{"compound": "OH-terminated amorphous HfO2 (6.7 OH nm⁻²)", "system": "bis(cyclopentadienyl)dimethylhafnium adsorbed on a full inhibitor layer of trimethoxy(propyl)silane (bound by Si(nPr)(OMe)3 + H* → SiC5H13O2* + CH4O; 2.5 per nm²), less one molecule per cell,, 1.19 nm² periodic slab model", "method": "transition-state theory on ωB97M-V//r²SCAN+rVV10", "remark": "not checked against measurements; one patch of a glass that a learned potential made; with estimated vibrations", "k_B T² d ln k_des/dT for molecular desorption at 250 °C [eV]": 1.08, "log10 of the rate constant for non-dissociative desorption in s⁻¹ at 150 °C": 4.9, "log10 of the rate constant for non-dissociative desorption in s⁻¹ at 250 °C": 7.4, "log10 of the rate constant for non-dissociative desorption in s⁻¹ at 350 °C": 9.1}